Calculated properties

PBEsol on HSE06 geometries gives La on Hf's site in monoclinic HfO2 (space group P21/c) (charge +2, spin 3/2, about C1 symmetry) (remark: a lower, rearranged state exists) a sum of Hf atomic spin populations of -0.09 electrons, a sum of La atomic spin populations of 0.05 electrons and a sum of O atomic spin populations of 3.04 electrons. optB88-vdW//r2SCAN+rVV10 gives pentakis(dimethylamido)tantalum adsorbed on a full inhibitor layer of (dimethylamino)trimethylsilane (bound by SiMe3(NMe2) → SiC5H14N* + ½ H2; 1.9 per nm²) on clean Ru(0001) (lateral cell area: 1.57 nm²) (remark: not checked against measurements) a molecular E_ads, negative for exothermic adsorption of -0.82 eV.